clean monoclinic HfO2(-111) surface, F atom (in F5Mo; bonded to Mo, and to Hf of the surface; one of 2 alike) of reacted MoF6 (split into F5Mo (on Hf and O) and F (on Hf)), at a coverage of 0.76/nm²
functional: PBEsol ΔSCF on r2SCAN+rVV10 geometries
remark: its lab check passed, but had no case like this; other products may be lower
F 1s BE (vs. E_vac of the adsorbate-free surface, one-point calibration to experiment): 690.65 eV